Calculated properties

We ran optB88-vdW//rev-vdW-DF2 on the elementary step SiH<sub>3</sub>CH<sub>3</sub>* → SiH<sub>2</sub>CH<sub>3</sub>* + H* on NiSi(111) (Ni/Si termination) precovered with 1.9 cyclopentadienyl (Cp) per nm² (slab cell with a surface area of 1.54 nm²) (remark: the same calculation in rev-vdW-DF2 missed its lab check on clean surfaces' barriers; any barrier to entering the layer is left out) and found that its transition-state energy referenced to the vapour-phase reactant is -0.15 eV.
When the reaction CH3CH2OH* → CH3CH2O* + H* on Ru(0001) precovered with 5.9 Cl per nm² (1.02 nm² cell) is calculated with optB88-vdW//rev-vdW-DF2 (remark: the same calculation in rev-vdW-DF2 missed its lab check on clean surfaces' barriers; any barrier to entering the layer is left out), the transition-state energy referenced to the vapour-phase reactant is -0.10 eV.